Simulation summary

Q: What does GGA-PBE give for the (0001) facet of hcp ruthenium [P6₃/mmc, No. 194] (6.4 Å film)?
A: The γ_surf is 2.54 J m⁻².